Simulation summary

CrO₅Sb (C2/c) was studied in hybrid DFT (HSE06), where its largest absolute integrated magnetization in any Cr atomic sphere equals 0.78 Bohr magnetons. Co₅Cr₃O₁₆ (Cm) was studied in hybrid DFT (HSE06), where its largest absolute integrated magnetization in any Cr atomic sphere equals 1.52 Bohr magnetons, its largest absolute integrated magnetization in any Co atomic sphere equals 1.27 Bohr magnetons and its largest absolute integrated magnetization in any O atomic sphere equals 0.28 Bohr magnetons. kieserite-type CoSeO₄·H₂O was studied in hybrid DFT (HSE06), where its largest absolute integrated magnetization in any Co atomic sphere equals 2.63 Bohr magnetons. F₆HgNaRb₂ (I4/mmm) was studied in hybrid DFT (HSE06), where its largest absolute integrated magnetization in any Hg atomic sphere equals 0.37 Bohr magnetons and its largest absolute integrated magnetization in any F atomic sphere equals 0.17 Bohr magnetons. Ca2MnCr2O8·2H2O (P-1) was studied in hybrid DFT (HSE06), where its largest absolute integrated magnetization in any Mn atomic sphere equals 4.20 Bohr magnetons and its largest absolute integrated magnetization in any Cr atomic sphere equals 0.78 Bohr magnetons. Within hybrid DFT (HSE06), SeTi (Pnma) is found to have a largest absolute integrated magnetization in any Ti atomic sphere of 0.23 Bohr magnetons. Within hybrid DFT (HSE06), NaO₂ (Pbca) is found to have a largest absolute integrated magnetization in any O atomic sphere of 0.32 Bohr magnetons. Within hybrid DFT (HSE06), F₉Ni₂Ra₂Rb (R3m) is found to have a largest absolute integrated magnetization in any Ni atomic sphere of 1.74 Bohr magnetons. Within hybrid DFT (HSE06), Cl₆CuPd (C2/m) is found to have a largest absolute integrated magnetization in any Cu atomic sphere of 0.66 Bohr magnetons. Within hybrid DFT (HSE06), SmMn(SeO3)2Cl (P-1) (remark: 4f moments left out) is found to have a largest absolute integrated magnetization in any Mn atomic sphere of 4.26 Bohr magnetons. BiCoIrO₆ (P4₂nm) was studied in hybrid DFT (HSE06), where its largest absolute integrated magnetization in any Co atomic sphere equals 2.58 Bohr magnetons, its largest absolute integrated magnetization in any Ir atomic sphere equals 0.85 Bohr magnetons and its largest absolute integrated magnetization in any O atomic sphere equals 0.12 Bohr magnetons. Within hybrid DFT (HSE06), Ga4NbO8 (C2/m) is found to have a largest absolute integrated magnetization in any Nb atomic sphere of 0.34 Bohr magnetons. Within hybrid DFT (HSE06), Fe₂Mn₃O₂₄P₆Sb (P1) is found to have a largest absolute integrated magnetization in any Fe atomic sphere of 3.47 Bohr magnetons and a largest absolute integrated magnetization in any Mn atomic sphere of 3.31 Bohr magnetons. Ce₂HfN₄Pa (P2/m) was studied in hybrid DFT (HSE06), where its largest absolute integrated magnetization in any Ce atomic sphere equals 0.92 Bohr magnetons. BrCl₅Cs₂Ir (I4mm) was studied in hybrid DFT (HSE06), where its largest absolute integrated magnetization in any Ir atomic sphere equals 0.61 Bohr magnetons. Cl₈Co₂CsIn (R3̄) was studied in hybrid DFT (HSE06), where its largest absolute integrated magnetization in any Co atomic sphere equals 2.57 Bohr magnetons.